[r2SCAN+rVV10] Pt3W [P63/mmc]: calculated electronic band gap = 0.0 eV
[HSE] Al5V [P6322]: density of states within about 0.4 eV of the Fermi energy = 0.384 states/eV per atom
[DFT-LDA] KNaC2N2 [Pmc21] (remark: doubtful): conduction-band effective mass = 2.03 m_0
[WC] Pd5AgV2 [I4/mmm] (remark: not the ground state): magnetic moment = 0.4 Bohr magnetons per atom